We ran HSE06 on Au2CdI4 (P-42m) and found that its energy of formation is -0.40 eV per atom.
When C4 Si1 Ta2 Ti1 (P3m1) is calculated with r2SCAN, the energy of formation is -0.19 eV per atom.
We ran PBEsol+D3(BJ) on intermetallic AuMg3Zn2 (Amm2) and found that its energy of formation is -0.26 eV per atom.
We ran HSE06+D3(BJ) on Hf3PtSe8 (hafnium platinum selenide) (P-3m1) and found that its energy of formation is -1.26 eV per atom.
We ran optB88-vdW on SnHfSiGeO7 (P1) (remark: doubtful: it includes the strain energy of another functional's geometry) and found that its energy of formation is -2.61 eV per atom.
When intermetallic Ti4PtAg (Cmmm) is calculated with HSE06 (remark: doubtful: it relaxed to a cell whose proportions differ from the given one's by over 8%), the energy of formation is -0.38 eV per atom.
We ran PBEsol on intermetallic LaCuSn (P6_3mc) and found that its energy of formation is -0.61 eV per atom.
When Rb2NaP (rubidium sodium phosphide) (P6_3/mmc) is calculated with rSCAN, the energy of formation is -0.33 eV per atom.
When Hg1 O1 Se1 Y1 (C2) is calculated with LDA, the energy of formation is -2.13 eV per atom.
We ran optB88-vdW on Y2ZnAl (P4/mmm) and found that its energy of formation is -0.43 eV per atom.
We ran PBEsol on C1 I2 N2 Sr2 (C2/m) and found that its energy of formation is -1.35 eV per atom.
When MgLu3C (magnesium lutetium carbide) (Pm-3m) is calculated with r2SCAN, the energy of formation is -0.34 eV per atom.
When CaYCuSi (calcium yttrium copper silicide) (F-43m) is calculated with r2SCAN+rVV10, the energy of formation is -0.39 eV per atom.
We ran r2SCAN on SrCaMgSe3 (C2/c) and found that its energy of formation is -1.99 eV per atom.
We ran LDA on Hg5 S3 Te2 (I-4m2) and found that its energy of formation is -0.20 eV per atom.
We ran r2SCAN on Cs2Na2CdP2 (cesium sodium cadmium phosphide) (R-3m) and found that its energy of formation is -0.40 eV per atom.